| compound | space group | system | theory | result |
|---|---|---|---|---|
| cubic Sn₆SiO₈ | #216 | under 7.5 GPa pressure | MACE-MPA-0 (machine-learned potential) | minimum optical phonon frequency ω_min at the Γ point (imaginary modes negative) 14.22 cm^-1 |
| monoclinic Lu₂Ti₂O₇ (lutetium titanate) | #12 | under uniaxial strain of -3% in the [001] direction | DFT (PBEsol) | E(ε) − E(0) 4.834 meV per atom; applied uniaxial stress (σ > 0 for tension) -3.584 GPa |